Computed values

Crystal; Space group; Case; Method; Remark; Result
HfZr2Sc3CoBi2; Amm2; -; GGA-PBEsol; -; cell volume per atom 21.3 Å3/atom
SnHg3Se4; Pmn21; (010) surface, 15.0 Å film; rev-vdW-DF2; doubtful: it includes the strain energy of another functional's geometry; γ_surf 0.18 J m⁻²
Co2Pd3Ni; P3m1; -; PET-OMat-S (machine-learned potential); -; cell volume per atom 13.3 Å3/atom
AuCu; Pm-3m; Pt_Au defect, 1 in 16; r²SCAN; -; density of electronic states g(E) within roughly 0.4 eV on either side of the Fermi level 0.278 states/eV per atom
ordered InAs0.5Sb0.5; P4/nmm; (100) facet, 8.5 Å film; r²SCAN; -; E_vac − EF 4.54 eV
LaZrSi; P4/nmm; (100) facet, 4.3 Å film; PET-MAD-S 1.6 (machine-learned potential); -; γ_surf 1.27 J m⁻²
Mg2TaPd9; P4/mmm; Zn_Mg defect, 1 in 8; GGA-PBEsol; -; substitution energy 0.59 eV
CuInSn2; P4/mmm; (110) facet, 6.8 Å film; r²SCAN; -; γ_surf 0.25 J m⁻²